Computed values

At the PBE level, Y2ScAlN4 (Cm, monoclinic) shows a mean Y–neighbor distance (4 nearest neighbors) of 2.272 Å.
At the PBEsol level, YGa2AlN4 (Pm, monoclinic) shows a mean Y–neighbor distance (4 nearest neighbors) of 2.174 Å.